Computed values

DFT-r2SCAN predicts that Y2SbTe2S [P-3m1] has a formation energy from the elements of -1.18 eV atom⁻¹.
PET-OMAD-S (machine-learned potential) predicts that AgLiS [Pnma] has a formation energy from the elements of -0.61 eV atom⁻¹.